Simulation summary

NaMgZnAlS4 in P-42c
functional: DFT (r2SCAN)
density: 2.54 g cm⁻³
cohesive energy of the solid: 3.79 eV/atom

CaHfN2 in R-3m
functional: DFT-PBEsol
density: 8.03 g cm⁻³
E_compound − E_competing phases: -146 meV per atom

Ta3Re2CoSi2B in P-62m
functional: DFT (r2SCAN)
density: 14.13 g cm⁻³
E_compound − E_competing phases: 103 meV per atom
cohesive energy of the solid: 7.11 eV/atom
DOS(E_F): 0.40 per eV per atom

MgHg2ZnS4 in Pmn21
functional: DFT (r2SCAN)
density: 5.49 g cm⁻³
E_compound − E_competing phases: 33 meV per atom
cohesive energy of the solid: 2.74 eV/atom

La2Zr2Cu2O in I4/mmm
functional: BEEF-vdW
density: 6.75 g cm⁻³
E_compound − E_competing phases: 58 meV per atom
DOS(E_F): 0.56 per eV per atom

ThCuSn in P63/mmc
functional: r2SCAN+rVV10
density: 9.77 g cm⁻³
E_compound − E_competing phases: 17 meV per atom
cohesive energy of the solid: 5.16 eV/atom
DOS(E_F): 0.93 per eV per atom

MgNb2MoB4 in P3m1
functional: DFT (r2SCAN)
density: 6.21 g cm⁻³
cohesive energy of the solid: 6.14 eV/atom
DOS(E_F): 0.333 per eV per atom

Cs2RbAgGe9 in P4
functional: DFT (r2SCAN)
density: 3.87 g cm⁻³
cohesive energy of the solid: 3.15 eV/atom

InGaZr2Te2 in P-4m2
functional: DFT (r2SCAN)
density: 7.45 g cm⁻³
E_compound − E_competing phases: 72 meV per atom
cohesive energy of the solid: 4.26 eV/atom
DOS(E_F): 0.45 per eV per atom

NdMnAsO in P4/nmm
functional: DFT (r2SCAN)
density: 6.51 g cm⁻³
E_compound − E_competing phases: -131 meV per atom

Ni4Hg2ZnAl2 in I4/mmm
functional: DFT-PBEsol
density: 10.37 g cm⁻³
E_compound − E_competing phases: 68 meV per atom
DOS(E_F): 0.41 per eV per atom

TlY2BiTa2O12 in P2/c
functional: DFT (r2SCAN)
density: 8.23 g cm⁻³
cohesive energy of the solid: 6.12 eV/atom

Hf3Nb2Al3N in P63/mcm
functional: DFT (r2SCAN)
density: 9.03 g cm⁻³
E_compound − E_competing phases: 10 meV per atom
cohesive energy of the solid: 6.06 eV/atom
DOS(E_F): 0.66 per eV per atom

IrPtBe4 in P6222
functional: DFT (r2SCAN)
density: 11.44 g cm⁻³
cohesive energy of the solid: 5.27 eV/atom
DOS(E_F): 0.22 per eV per atom

YSc3O in P21/c
functional: DFT (r2SCAN)
density: 3.85 g cm⁻³
E_compound − E_competing phases: 79 meV per atom
cohesive energy of the solid: 5.02 eV/atom
DOS(E_F): 0.64 per eV per atom

Ti3W2B4 in Immm
functional: DFT (r2SCAN)
density: 9.30 g cm⁻³
E_compound − E_competing phases: -2 meV per atom
cohesive energy of the solid: 6.87 eV/atom
DOS(E_F): 0.30 per eV per atom

Ti2Ta5V2Ge3C6 in P63/mmc
functional: DFT (r2SCAN)
density: 10.33 g cm⁻³
cohesive energy of the solid: 7.04 eV/atom
DOS(E_F): 0.40 per eV per atom

ScRh4Si2 in Pnma
functional: DFT (r2SCAN)
density: 8.66 g cm⁻³
E_compound − E_competing phases: -54 meV per atom
cohesive energy of the solid: 6.03 eV/atom
DOS(E_F): 0.39 per eV per atom

Ti3Hg3B4 in P-3m1
functional: DFT (r2SCAN)
density: 9.93 g cm⁻³
E_compound − E_competing phases: 31 meV per atom
cohesive energy of the solid: 4.68 eV/atom
DOS(E_F): 0.27 per eV per atom

Hf2Si in I4/mcm
functional: DFT (r2SCAN)
density: 11.50 g cm⁻³
E_compound − E_competing phases: -75 meV per atom
cohesive energy of the solid: 6.59 eV/atom
DOS(E_F): 0.38 per eV per atom
lab value: density = 11.7 g/cm³ (tetragonal, calculated from lattice constants)

Al2WO6 in P42/mnm
functional: DFT (r2SCAN)
density: 6.40 g cm⁻³
E_compound − E_competing phases: 13 meV per atom
cohesive energy of the solid: 6.43 eV/atom

Ti6Sn2O in P-3m1
functional: DFT (r2SCAN)
density: 6.20 g cm⁻³
E_compound − E_competing phases: -26 meV per atom
cohesive energy of the solid: 5.11 eV/atom
DOS(E_F): 0.75 per eV per atom

MnFeCoPt in F-43m
functional: DFT (r2SCAN)
density: 11.29 g cm⁻³
E_compound − E_competing phases: 157 meV per atom
cohesive energy of the solid: 4.91 eV/atom
DOS(E_F): 0.47 per eV per atom

Ta2Cr3Ge in R-3m
functional: DFT (r2SCAN)
density: 11.75 g cm⁻³
E_compound − E_competing phases: 64 meV per atom
cohesive energy of the solid: 5.17 eV/atom
DOS(E_F): 0.30 per eV per atom

Cr5B6 in Cmmm
functional: DFT (r2SCAN)
density: 6.07 g cm⁻³
E_compound − E_competing phases: 14 meV per atom
cohesive energy of the solid: 5.35 eV/atom
DOS(E_F): 0.47 per eV per atom

MnFe3Co2Rh2 in Pn-3m
functional: DFT (r2SCAN)
density: 8.94 g cm⁻³
E_compound − E_competing phases: 46 meV per atom
cohesive energy of the solid: 4.94 eV/atom
DOS(E_F): 0.26 per eV per atom

TeO3 in Cmcm
functional: r2SCAN+rVV10
density: 5.51 g cm⁻³
E_compound − E_competing phases: 42 meV per atom
cohesive energy of the solid: 3.73 eV/atom
lab value: TeO3 (R-3c): density = 5.07 g/cm³

Mo7C3 in P63
functional: DFT (r2SCAN)
density: 9.21 g cm⁻³
E_compound − E_competing phases: 31 meV per atom
cohesive energy of the solid: 6.31 eV/atom
DOS(E_F): 0.56 per eV per atom

BiGaGe6O16 in P-1
functional: DFT (r2SCAN)
density: 6.79 g cm⁻³
cohesive energy of the solid: 4.76 eV/atom

Hf(CN2)2 in Pbcn
functional: DFT (r2SCAN)
density: 3.79 g cm⁻³
E_compound − E_competing phases: 24 meV per atom
cohesive energy of the solid: 6.46 eV/atom

zinc-blende GaP in F-43m
functional: DFT (r2SCAN)
density: 4.13 g cm⁻³
E_compound − E_competing phases: -459 meV per atom
cohesive energy of the solid: 3.64 eV/atom
lab value: density = 4130 kg/m³ (cubic -43m), cohesive energy = 163 kcal/mol (four-coordinate structure)

Hf3In in Pm-3m
functional: DFT (r2SCAN)
density: 12.56 g cm⁻³
E_compound − E_competing phases: -19 meV per atom
cohesive energy of the solid: 5.56 eV/atom
DOS(E_F): 0.74 per eV per atom